formula & symmetry & system & functional & remark & result \\
\hline
Ir6NiGa5 & - & slab cut parallel to the (001) plane, ~13 Å thick ({110} of the parent cubic lattice), outermost Ga replaced by Cd & PBEsol & - & workfunction 4.96 eV \\
tetragonal InGa2AlSb4 & P-42m, no. 111 & neutral Al_{i} center, relative to the pure elements, supercell of 32 atoms & PBEsol & - & E_form 1.88 eV \\
Tl2HfSe3 & P21/m & sheet, 2 layers & HSE06 & - & IP 4.13 eV \\
Fe3CoNi6 & P21/m & (010) surface, 6.0 Å film & HSE06 & doubtful: it includes the strain energy of another functional's geometry & surface energy γ 1.82 J m⁻² \\
tetragonal NiB & I41/amd, no. 141 & (1 1 0) facet, thickness t = 5.2 Å & r²SCAN+rVV10 & - & workfunction 5.41 eV \\
Ta2MoGa2 & P4/mbm & (100) surface, 10.0 Å film & r²SCAN & - & surface energy γ 2.67 J m⁻² \\
rhombohedral Mg3Ni2In2 & R-3m, no. 166 & (0001) facet, thickness t = 13.9 Å & HSE06 & doubtful: it includes the strain energy of another functional's geometry & surface energy γ 0.93 J m⁻² \\
Ca4La2As3O2 & I4/mmm & - & OFR2 & - & average DOS within approximately ±0.4 eV of the Fermi level 0.260 states/eV per atom \\
orthorhombic HgGeSe & Pmn21, no. 31 & (1 0 0) facet, thickness t = 9.7 Å & HSE06 & - & IP 4.91 eV \\
triclinic Mg2Hg4SeS5 & P1, no. 1 & - & r²SCAN+rVV10+SOC & - & ΔEf -0.72 eV per atom \\
cubic ZrPtZn2 & F-43m, no. 216 & - & PBEsol & without LO-TO splitting & highest-frequency Γ mode without LO–TO splitting 210 cm⁻¹ \\
Pb2SBr2 & Cmcm & sheet, 2 layers & r²SCAN+rVV10 & - & theoretical direct band gap 2.303 eV \\
KInO2 & P63/mmc & (11-20) surface, 5.0 Å film & HSE06 & - & surface energy γ 0.87 J m⁻² \\
rhombohedral LiTi3O6 & R3, no. 146 & neutral Ti_{Li} center, relative to the pure elements, supercell of 40 atoms & mBEEF & doubtful: it includes the strain energy of another functional's geometry & E_form 0.62 eV \\
orthorhombic TlGaO2 & Ima2, no. 46 & (0 1 0) facet, thickness t = 12.0 Å & LDA & doubtful: it includes the strain energy of another functional's geometry & surface energy γ 1.03 J m⁻² \\
CuFeBr2I2 & C2 & neutral I vacancy, 30-atom cell & PBEsol & not the ground state & mean outward NN displacement Δr around the defect 1.215 Å; largest displacement magnitude among host-lattice atoms 1.549 Å \\